First-principles data

CuAu-I ordered InGaAs2 (space group P-4m2), Hg on Ga's site, In and Ga in alternate (001) planes (the real alloy is mostly random), charge -1 by r2SCAN meta-GGA → 4-atom average of the As net atomic charge (Bader) at 2.6 Å from the defect center -0.60 e, 8-atom average of the In net atomic charge (Bader) at 4.2 Å from the defect center 0.70 e, 4-atom average of the Ga net atomic charge (Bader) at 4.2 Å from the defect center 0.68 e
gallium arsenide, (V$_\text{As}$–Ga$_\text{As}$) defect complex, net charge -1 e by r2SCAN meta-GGA → Bader charge of one As atom 5.2 Å from the defect center -0.66 e, 2-atom average of the As net atomic charge (Bader) at 5.3 Å from the defect center -0.67 e, Bader charge of one As atom 5.9 Å from the defect center -0.66 e